C vacancy with 3 N in place of 3 Si beside it near the interface of SiO2 on the polar faces of 4H-SiC, depth 3.8 Å in the 4H-SiC, SiO2 on Si-face (0001), interface 1 | HSE (remark: one site in one model; this method missed its lab check) | C-13 Fermi contact hyperfine constant A_iso of the most spin-polarized atom, charge state +4: 127.2 MHz